Simulation summary

r²SCAN-L gives trigonal Ga3P2As (P3m1) (+3% biaxial strain in the (0001) plane) a calculated minimum direct energy gap of 0.992 eV.
hybrid DFT (HSE06) predicts that LiBa2AgBr6 (R3) has a calculated minimum direct energy gap of 4.327 eV.
TASK gives triclinic SnGe3O4 (P1) (+1.5% biaxial strain in the (001) plane) a calculated minimum direct energy gap of 2.649 eV.
WC gives rhombohedral KCuCl2 (R-3m) (-1% biaxial strain in the (0001) plane) a calculated minimum direct energy gap of 3.504 eV.
PBE0-1/3+SOC predicts that Li3Lu2ScPt3Ge3 (Imm2) has a calculated minimum direct energy gap of 2.218 eV.
PBE0 gives ZnHg2S3 (Cc) a calculated minimum direct energy gap of 1.802 eV.
BEEF-vdW predicts that rhombohedral MgZn3S2Se2 (R3m) (-0.5% uniaxial strain along [0001]) has a calculated minimum direct energy gap of 1.458 eV.
DD-r²SCANH gives monoclinic Mg3CdO4 (C2/m) (on the lattice of Mg3ZnO4) a calculated minimum direct energy gap of 6.633 eV.
sX-LDA gives orthorhombic GaAl2PAs2 (Imm2) a calculated minimum direct energy gap of 2.088 eV.
WC predicts that monoclinic K4AuI2Cl (P2/m) has a calculated minimum direct energy gap of 3.284 eV.
LC-ωPBE predicts that BeZnSe2 (R3m) (+3% uniaxial strain along [0001]) has a calculated minimum direct energy gap of 7.882 eV.
DFT (LDA) predicts that CsNaSeF6 (P312) (+1% biaxial strain in the (0001) plane) has a calculated minimum direct energy gap of 4.456 eV.
DFT (LDA) gives monoclinic distrontium diphosphate (C2/m) a calculated minimum direct energy gap of 4.984 eV.
hybrid DFT (HSE06) gives rhombohedral Ra2LaSbO6 (R-3) (+1.5% uniaxial strain along [11-20]) a calculated minimum direct energy gap of 5.531 eV.
hybrid DFT (HSE06) gives Zr2HfS2Se4 (P3m1) a calculated minimum direct energy gap of 1.672 eV.
hybrid DFT (HSE06) gives tetragonal Ag2CdZrTe4 (I-42m) a calculated minimum direct energy gap of 1.572 eV and a harmonic average of the effective mass of holes over crystal directions of 0.741 m_0.
MS2 predicts that tetragonal SiS2 (I-42d) (+2.25% shear strain between [110] and [001]) has a calculated minimum direct energy gap of 3.799 eV.
hybrid DFT (HSE06) predicts that tetragonal InGa2AlP4 (P-42m) has a calculated minimum direct energy gap of 2.247 eV.
hybrid DFT (HSE06) predicts that orthorhombic Al2Ga3BP6 (Pmm2) has a calculated minimum direct energy gap of 1.566 eV.
DFT-PBEsol predicts that pyrochlore lutetium dititanate (Fd-3m) (at 4.5 GPa) has a calculated minimum direct energy gap of 2.621 eV.
hybrid DFT (HSE06) gives monoclinic Ag2CdThTe4 (P2/m) a calculated minimum direct energy gap of 1.325 eV.
HISS gives Pb2MgSnSe4 (P2/m) a calculated minimum direct energy gap of 0.281 eV.
Experiment gives unstrained MgO (rocksalt, Fm-3m) a band gap of 7.5 eV (approximate value). DFT (LDA) gives magnesium monoxide (+3% shear strain between [001] and [110]) a calculated minimum direct energy gap of 4.910 eV.
hybrid DFT (HSE06) gives rhombohedral germanium(II) telluride (+1.5% shear strain between [0001] and [1-100]) a calculated minimum direct energy gap of 1.026 eV, an energy relative to the unstrained structure of 0.625 meV per atom and a shear stress of 0.484 GPa.